DFT results

r²SCAN run on Ni9SnGe2 [P4/mmm] finished: occupation n_3d per Ni atom = 8.9, band center ε_3d − EF of occupied Ni states = -1.94 eV, occupation n_5s per Sn atom = 1.5, band center ε_5s − EF of occupied Sn states = -8.66 eV, occupation n_5p per Sn atom = 2.9, band center ε_5p − EF of occupied Sn states = -4.72 eV
r²SCAN run on TiMn2Rh3 [Cmmm] finished: occupation n_3d per Ti atom = 2.7, band center ε_3d − EF of occupied Ti states = -2.81 eV, occupation n_3d per Mn atom = 5.5, band center ε_3d − EF of occupied Mn states = -2.75 eV, occupation n_4d per Rh atom = 8.4, band center ε_4d − EF of occupied Rh states = -2.86 eV